Mg_Ru substitution at the Σ3 (111)[1-10] STGB in CsCl-type RuAl, 1.62 solute atoms per nm²
functional: DFT (PBEsol)
remark: not checked against measurements
minimum E$_{seg}$ with respect to an equivalent bulk RuAl site (negative if bound): -0.18 eV